First-principles data

Compound & Symmetry & System & Method & Work function [eV] \\
\hline
Co$_{3}$Ta$_{2}$Te$_{10}$ & C2/m & (201) slab, nonmagnetic calculation & r2SCAN+rVV10 & 4.74 \\
PdAg3 & I4/mmm & (112) surface & r2SCAN & 4.51 \\
MoPt8 & I4/mmm & (411) surface & r2SCAN & 5.37 \\
Ti$_{20}$PtCu$_{16}$P$_{24}$Te$_{8}$ & P$\bar{3}$m1 & (0001) slab & r2SCAN & 4.83 \\
YSnGe & Cmcm & (021) slab & r2SCAN & 4.43 \\
VGa$_{2}$Al & I$\bar{4}$m2 & (112) slab & r2SCAN+rVV10 & 4.37 \\
Sc2NiSi6 & Cmmm & (041) surface, no spin & r2SCAN & 4.23 \\
FeCoB & P4/mbm & (101) surface & r2SCAN & 4.34 \\